1. tetragonal Al5Pt2Co2Rh in P4/mmm: HISS computed band gap 0.00 eV
2. monoclinic Cu3Ag5 in P2/m: HISS computed band gap 0.00 eV
3. trigonal ordered Mg0.5Hg0.5S in P3m1, 2 GPa: r2SCAN computed band gap 1.24 eV
4. Ga3AlAs3Sb in R3m, +2.4% biaxial strain in the (0001) plane, other dimensions held: LDA computed band gap 0.00 eV